## adsorbed AlH2(CH3) on Al-terminated RuAl(100)
detailed balance with unit sticking on optB88-vdW//rev-vdW-DF2 results
remark: the same calculation in rev-vdW-DF2 missed its lab check on binding energies
log10 of the desorption rate constant in s⁻¹ (200 °C): -6.7
log10 of the desorption rate constant in s⁻¹ (300 °C): -2.4
log10 of the desorption rate constant in s⁻¹ (400 °C): 0.5